compound & case & functional & remark & result \\
\hline
reaction Ir(MeCp)(chd)* + O* → Ir(chd)* + cyclo[C(CH3)(O)CHCHCHCH]* on Ir(111) precovered with 5.0 O per nm² & 1.61 nm² cell, chd: 1,3-cyclohexadiene & harmonic transition-state theory on RPBE//rev-vdW-DF2 & the path may rise further; only an estimate, as no saddle converged; may be too fast, as any rise to the separated fragments isn't counted & lg(k$_{f}$/s⁻¹) at 200 °C, site-normalised, unit coverages -8.3; lg(k$_{f}$/s⁻¹) at 300 °C, site-normalised, unit coverages -4.4; lg(k$_{f}$/s⁻¹) at 400 °C, site-normalised, unit coverages -1.6 \\
AlH$_{3}$(N(CH$_{3}$)$_{3}$)(a) → AlH$_{3}$(a) + N(CH$_{3}$)$_{3}$(a) over Mo (110) at a F precoverage of 10.7 per nm² & surface cell area 1.12 nm² & harmonic transition-state theory on rev-vdW-DF2 & this method missed its lab check on clean surfaces' barriers; the layer rearranges into a higher form than its reference, and a lower one may exist; an adsorbed state may be short-lived; it may split as it lands; the layer has a lower arrangement that the search missed; the barrier may be too high, as the path starts above the reactants' lowest state; only an estimate, as no saddle converged; may be too fast, as any rise to the separated fragments isn't counted & log10 k$_{fwd}$ (s⁻¹) at 200 °C -6.1; log10 k$_{fwd}$ (s⁻¹) at 300 °C -2.6; log10 k$_{fwd}$ (s⁻¹) at 400 °C -0.2 \\
the reaction CCO* → C2* + O* on Rh(100) & - & harmonic transition-state theory on RPBE//rev-vdW-DF2 & - & log10 k$_{fwd}$ (s⁻¹) at 200 °C -17.3; log10 k$_{fwd}$ (s⁻¹) at 300 °C -12.2; log10 k$_{fwd}$ (s⁻¹) at 400 °C -8.6; log₁₀(k_−1/s⁻¹), reverse step, per site with θ = 1 for each reacting adsorbate, T = 300 °C -0.3 \\
*HCOOH → *CHOH + *O on Ru(0001) predosed with oxygen to 5.9 atoms nm⁻² & surface cell area 1.02 nm² & harmonic transition-state theory on RPBE//rev-vdW-DF2 & the barrier may be too high, as the path starts above the reactants' lowest state & log10 k$_{fwd}$ (s⁻¹) at 200 °C -3.7; log10 k$_{fwd}$ (s⁻¹) at 300 °C -0.9; log10 k$_{fwd}$ (s⁻¹) at 400 °C 1.0; log₁₀(k_−1/s⁻¹), reverse step, per site with θ = 1 for each reacting adsorbate, T = 300 °C 6.3 \\